First-principles data

## YSc3Ni2 (Pmc21)
r2SCAN results
V_zz(Y): 5.03 ×10²¹ V/m²
quadrupole asymmetry parameter for yttrium: 0.94

## K2CoS2 (Ibam)
r2SCAN+rVV10 results
V_zz(K): -1.36 ×10²¹ V/m²
quadrupole asymmetry parameter for potassium: 0.52
abs(C_Q) for K: 1.99 MHz
highest NQR transition frequency for K: 1.04 MHz
V_zz(Co): -1.54 ×10²¹ V/m²
quadrupole asymmetry parameter for cobalt: 0.53

## CuMg(SO4)2 (P21/c)
r2SCAN+U results
V_zz(Cu): -16.5 ×10²¹ V/m²
quadrupole asymmetry parameter for copper: 0.06
abs(C_Q) for Cu: 87.8 MHz
highest NQR transition frequency for Cu: 43.9 MHz
V_zz(Mg): -1.03 ×10²¹ V/m²
quadrupole asymmetry parameter for magnesium: 0.80

## germanium ditelluride (Ibam)
r2SCAN+rVV10 results
V_zz(Ge): 0.88 ×10²¹ V/m²
quadrupole asymmetry parameter for germanium: 0.55
abs(C_Q) for Ge: 4.18 MHz
highest NQR transition frequency for Ge: 0.680 MHz
V_zz(Te): -62.7 ×10²¹ V/m²
quadrupole asymmetry parameter for tellurium: 0.34

## LaRuRhB2 (F222)
r2SCAN results
V_zz(Ru): 11.9 ×10²¹ V/m²
quadrupole asymmetry parameter for ruthenium: 0.08
abs(C_Q) for Ru: 132 MHz
highest NQR transition frequency for Ru: 39.6 MHz
V_zz(Rh): 11.5 ×10²¹ V/m²
quadrupole asymmetry parameter for rhodium: 0.24

## Sc3Hf (Imm2)
r2SCAN results
V_zz(Hf): -11.5 ×10²¹ V/m²
quadrupole asymmetry parameter for hafnium: 0.72
abs(C_Q) for Hf: 934 MHz
highest NQR transition frequency for Hf: 189 MHz

## RaAgO2 (P4/mmm)
r2SCAN results
V_zz(Ag): 11.8 ×10²¹ V/m²
quadrupole asymmetry parameter for silver: 0.00
V_zz(Ra): -28.1 ×10²¹ V/m²
quadrupole asymmetry parameter for radium: 0.00
V_zz(O): 17.3 ×10²¹ V/m²
quadrupole asymmetry parameter for oxygen: 0.21

## MnFeTi(PO4)3 (R3c)
r2SCAN+U results
V_zz(Mn): -3.73 ×10²¹ V/m²
quadrupole asymmetry parameter for manganese: 0.00
abs(C_Q) for Mn: 29.8 MHz
highest NQR transition frequency for Mn: 8.93 MHz
V_zz(Fe): 1.60 ×10²¹ V/m²
quadrupole asymmetry parameter for iron: 0.00